Computed values

We ran RPBE ΔSCF on r²SCAN+rVV10 geometries on a surface Al atom (bonded to 6 Ni and 2 Al, and to N of the adsorbate; 0.4 Å above the adsorbate-free surface's top heavy atom; one of 2 alike) beside intact adsorbed Ti(NMe2)4 on bare NiAl(110) (coverage 1.08 per nm²) (remark: its lab check passed, but had no case like this) and found that its XPS chemical shift of Al 2p3/2 from the substrate component is 0.19 eV. When an Al atom (in C2H5Al; bonded to 2 C, and to 2 O of the surface) of the adsorbed product of the step O-AlMe2* + H → O-AlMe(CH2)* + H2 (earlier: AlMe3 monomer binds at O-H and loses Me as CH4) on silanol-terminated SiO2 (α-cristobalite, (101) face) with 4.9 single ≡Si–OH sites per nm² (coverage 0.61 × 10¹⁴ cm⁻²) is calculated with HSE06 ΔSCF on r²SCAN+rVV10 geometries (remark: not checked against measurements; the product may have lower forms), the XPS chemical shift of Al 2p3/2 with respect to Al bound to 3 C in gaseous trimethylaluminium is -0.08 eV.